Computed values

compound & symmetry & system & theory & result \\
\hline
Ni$_3$Ru$_3$Mo$_2$ & P-6m2, No. 187 & - & r2SCAN & a 5.348 angstrom; c-axis lattice parameter 4.166 angstrom \\
Ba4BiSe2 & I41/amd & Zr substituting for Ba, 1 in 16 & PBEsol & electronic DOS in a window of about ±0.4 eV centered on the Fermi energy 0.684 states/eV per atom \\
Ag4Cd2Si2SeSTe6 & P1 & - & HSE06 & atomic volume 29.7 A^3/atom \\
ordered Hf$_{0.8}$Zr$_{0.2}$S$_{1.6}$Te$_{0.4}$ & - & Zr$_{\mathrm{Hf}}^{0}$ (5-fold site) in a sheet, 30-atom simulation cell & MS0 & conduction band minimum below the vacuum level 4.97 eV \\
MoRhO$_5$ & Pmma, No. 51 & - & AM05 & net magnetic moment μ 0.05 μB/atom \\
HgSbAs & R3m, No. 160 & - & PBEsol & electronic DOS in a window of about ±0.2 eV centered on the Fermi energy 0.294 states/eV per atom; mean magnitude of the group velocity on the Fermi surface 7.913 10⁵ m/s; G$_{Hill}$ 13.34 GPa; E$_{Hill}$ 34.60 GPa; elastic stiffness constant C$_{11}$ 58.65 GPa; elastic stiffness constant C$_{12}$ 27.29 GPa \\
BiZr$_2$Sc$_2$As & I4mm, No. 107 & Sn$_{\mathrm{Bi}}$, substitution level 1/5 & HSE06 & electronic DOS in a window of about ±0.4 eV centered on the Fermi energy 0.724 states/eV per atom \\
Hg2ZnSe3 & P3m1 & P substituting for Se (next to 4 Hg), 1 in 12 & HSE06 & ΔE$_{sub}$ 1.55 eV \\
Y8BiTe4Se3 & R-3m & Br substituting for Se, 1 in 6 & r2SCAN & electronic DOS in a window of about ±0.4 eV centered on the Fermi energy 0.449 states/eV per atom \\
AmI$_2$ & P2$_1$/c, No. 14 & (001) facet, film thickness 15.2 Å & HISS & conduction band minimum below the vacuum level 2.27 eV \\
Al$_3$CoLa$_3$Si$_2$ & P-62m, No. 189 & - & r2SCAN+rVV10 & formation energy per atom -0.59 eV atom⁻¹ \\
Cu$_{10}$RuCo & Cm, No. 8 & - & r2SCAN & compression modulus 170 GPa \\